Computed values

monoclinic K<sub>2</sub>Li<sub>2</sub>PbO<sub>4</sub> in C2/m
functional: DFT (PBEsol)
bulk modulus: 63 GPa